Calculated properties

Task: estimate the r2SCAN meta-GGA result for SrCo<sub>3</sub>P<sub>2</sub> (space group C2/m).
Answer: mean atomic volume 15.0 Å^3/atom